r2SCAN meta-GGA gives monoclinic BaS4Se2Ta2 (space group Cm) an electron band mass of 1.07 mₑ.
r2SCAN meta-GGA predicts that monoclinic Ca2N3Nb (space group C2/c) (-3% isotropic strain within the (010) plane) has an electron band mass of 0.92 mₑ.
OFR2 gives scheelite-type yttrium orthovanadate (space group I4_1/a) (+2.4% equibiaxial strain in (100), other strain components zero) (remark: doubtful) an electron band mass of 2.88 mₑ.
r2SCAN+D3(BJ)-ATM gives triclinic Br4C4S3 (space group P-1) (+0.75% isotropic strain within the (010) plane) an electron band mass of 1.54 mₑ.
rVV10 gives monoclinic C24F16N2 (space group P2_1/c) an electron band mass of 6.79 mₑ.
rVV10 predicts that orthorhombic C2H6S2 (space group P2_12_12_1) has an electron band mass of 1.56 mₑ.
HSE06 hybrid DFT gives monoclinic Be2Cd3STe4 (space group Cm) (under +4.5% shear between [010] and [100]) an electron band mass of 0.17 mₑ.
DFT-LDA gives triclinic C3H3N7S3 (space group P-1) (remark: doubtful) an electron band mass of 1.34 mₑ.
GLLB-SC gives chalcopyrite silver aluminum sulfide (under +1.5% shear between [110] and [001]) an electron band mass of 0.25 mₑ.
MVS predicts that α-silver gallium oxide (+2.25% isotropic strain within the (0001) plane) has an electron band mass of 0.36 mₑ.
DFT-LDA gives alpha-lithium nitride (+1.2% isotropic strain within the (0001) plane) (remark: doubtful) an electron band mass of 0.37 mₑ.
r2SCAN+D3(BJ) gives hexagonal InSeBr (indium selenide bromide) (space group P6_3mc) an electron band mass of 0.51 mₑ.
EV93 predicts that monoclinic C7H8S (space group P2_1) (+2.4% isotropic strain within the (010) plane) has an electron band mass of 1.76 mₑ.
r2SCAN meta-GGA predicts that orthorhombic Na3PTe4 (space group Pmn2_1) has an electron band mass of 0.88 mₑ.
HSE06 hybrid DFT gives rhombohedral BaNiF6 (barium hexafluoronickelate(IV)) (space group R-3m) (+4.5% isotropic strain within the (0001) plane) (remark: doubtful) an electron band mass of 2.26 mₑ.
r2SCAN+D3(BJ) predicts that monoclinic C7H4Cl2O (space group P2_1) (+3% equibiaxial strain in (001), other strain components zero) has an electron band mass of 3.37 mₑ.